Computed values

Within r²SCAN+rVV10, the etch step (*O)2SiF2 + HF(g) + H2O(g) → (*O)SiF3 + *OH + H2O(g) (HF breaking the Si-O back bond, with H2O as the proton's relay; once the site has reacted with 2 HF) on bare α-quartz SiO₂(0001), dangling bonds closed as Si–O–Si bridges (1.44 nm² cell) (remark: not checked against measurements; a better way to the gas may need less) is found to have a desorption energy of the gas-phase product of 0.65 eV. The etch step (*Si)SiCl3 + *Si-Cl → *Si-*Si + SiCl4(g), where the two that stay were already bonded before the step (SiCl4 leaving, with a neighbour's Cl; once the site has reacted with 2 Cl2; Ge in place of one of the site's Si neighbours) on Si(100)-(2×1), with one Cl on each dimer atom (1.18 nm² cell) was studied in HSE06-D3(BJ)//r²SCAN+rVV10 (remark: r2SCAN+rVV10 missed its lab check on desorption; a better way to the gas may need less; a ligand bridges two atoms, which the equation doesn't show; includes the strain of a crowded layer; other bonds change too), where its desorption energy (E_des) of the gas-phase product equals 0.43 eV.